Computed values

- P on Ge's site near the interface of GeO2 on Ge(001), 3.6 Å into the Ge from interface 1: HSE06 (remark: one site in one model; this method missed its lab check) +1/-1 CTL with respect to the VBM of Ge 0.54 eV
- rearranged form of fluorinated β-Ga2O3(010), with terminal F and bridging F, recoil ejection of F from the surface, kick along the outward normal to the F atom, which has 2 F-Ga bonds to the surface and lies 0.31 Å below the highest atom, 1.37 nm² cell at 0 K, one trajectory after a recoil of 6.866 eV: r²SCAN molecular dynamics magnetization integrated over the atomic spheres of the F at 6.65 fs 0.00 μB, magnetization integrated over the atomic spheres of the F at 14.44 fs 0.00 μB, magnetization integrated over the atomic spheres of the F at 22.54 fs 0.00 μB, magnetization integrated over the atomic spheres of the F at 35.24 fs 0.47 μB, magnetization integrated over the atomic spheres of the F at 51.75 fs 0.62 μB, magnetization integrated over the atomic spheres of the F at 69.75 fs 0.69 μB
- amorphous In-Zn-O with In:Zn = 1:3, Zn atom (bonded to 4 O; 3.16 Å from the defect) at an O vacancy with one H 3.0 Å away (charge -1; as H on metal; the missing O was bonded to 1 In and 3 Zn; the metals nearest to the vacant site are Zn at 1.4 Å, Zn at 1.5 Å, In at 2.1 Å, Zn at 2.5 Å and Zn at 3.2 Å): HSE06 on r²SCAN geometries (remark: such values missed their lab check; a learned potential made the glass; it may ionize in a larger cell; metals trap two of the electrons, and in HSE06 such forms are almost never as stable as charge +1) zinc-67 quadrupolar coupling C_Q 23.8 MHz
- single Be impurity in carbon-doped silicon oxide (SiCOH) with 25% CH2 bridging, charge +2, Fermi level at mid-gap, mean over cells' lowest sites: PBEsol on r²SCAN geometries (remark: not checked against measurements; the glass is a bond-switching model) solution energy referenced to bulk Be 2.03 eV, solution energy relative to a free Be atom -1.95 eV